DFT results

[r²SCAN] ordered Sn₀.₅Ge₀.₁₈₇₅Si₀.₃₁₂₅ (space group No. 6), tin-site arsenic (site 2 of 8), 1 in 16: average DOS within approximately ±0.4 eV of the Fermi level = 0.159 states/eV per atom
[HSE] SrPt₄B (space group No. 191), platinum-site iridium (6-fold site), 1 in 24: average DOS within approximately ±0.4 eV of the Fermi level = 0.390 states/eV per atom
[r²SCAN] Hf6BGe2 (space group P31m), Sc substituting for Hf (14-fold site), 1 in 18: average DOS within approximately ±0.4 eV of the Fermi level = 0.650 states/eV per atom
[TM] Sr₂ZnGa₃Al₄ (space group No. 115), gallium-site gold (4-fold site), 1 in 12: average DOS within approximately ±0.4 eV of the Fermi level = 0.272 states/eV per atom
[vdW-DF-cx] LaZnSi (space group P63/mmc), neutral La vacancy (site 2 of 2), 36-atom cell: average DOS within approximately ±0.4 eV of the Fermi level = 0.572 states/eV per atom
[DFT-LDA] Zr₅SnGe₂ (space group No. 69): average DOS within approximately ±0.4 eV of the Fermi level = 0.992 states/eV per atom
[MS0] CaY2Te3 (space group P-3m1): average DOS within approximately ±0.4 eV of the Fermi level = 0.372 states/eV per atom
[r²SCAN] ScPt₆Zn (space group No. 123): average DOS within approximately ±0.4 eV of the Fermi level = 0.663 states/eV per atom